Simulation summary

When GaAl2P3 (space group No. 9) (600 K) is calculated with r2SCAN, the third- to second-order force ratio F3/F2 in percent at classical thermal displacements is 22 and the percentage contribution of four-phonon processes to the scattering of heat-carrying phonons is 10.

When Ba3Si2B6O16 (space group P-1) (at 600 K) is calculated with r2SCAN, the third- to second-order force ratio F3/F2 in percent at classical thermal displacements is 17, the percentage contribution of four-phonon processes to the scattering of heat-carrying phonons is 17 and the coherence contribution to lattice thermal conductivity in percent is 33.

When C14 TaCo2 (space group P63/mmc) (at 600 K) is calculated with r2SCAN, the third- to second-order force ratio F3/F2 in percent at classical thermal displacements is 18, the percentage contribution of four-phonon processes to the scattering of heat-carrying phonons is 14 and the coherence contribution to lattice thermal conductivity in percent is 7.

We ran r2SCAN on Zr2Si (space group I4/mcm) (at 300 K) and found that its third- to second-order force ratio F3/F2 in percent at classical thermal displacements is 11, its percentage contribution of four-phonon processes to the scattering of heat-carrying phonons is 3 and its coherence contribution to lattice thermal conductivity in percent is 0.00.

We ran r²SCAN+rVV10 on defect chalcopyrite HgIn2Te4 (300 K) and found that its third- to second-order force ratio F3/F2 in percent at classical thermal displacements is 21, its percentage contribution of four-phonon processes to the scattering of heat-carrying phonons is 17 and its coherence contribution to lattice thermal conductivity in percent is 3.

When BaCoOsO6 (space group No. 149) (600 K) is calculated with r²SCAN+U, the third- to second-order force ratio F3/F2 in percent at classical thermal displacements is 22, the percentage contribution of four-phonon processes to the scattering of heat-carrying phonons is 13 and the coherence contribution to lattice thermal conductivity in percent is 10.

When Mg3CoCl8 (space group R-3m) (at 300 K) is calculated with r²SCAN+U+rVV10, the third- to second-order force ratio F3/F2 in percent at classical thermal displacements is 21, the percentage contribution of four-phonon processes to the scattering of heat-carrying phonons is 7 and the coherence contribution to lattice thermal conductivity in percent is 7.

We ran r2SCAN on BaHo2O4 (space group Pnma) (at 600 K) and found that its third- to second-order force ratio F3/F2 in percent at classical thermal displacements is 22, its percentage contribution of four-phonon processes to the scattering of heat-carrying phonons is 9 and its coherence contribution to lattice thermal conductivity in percent is 17.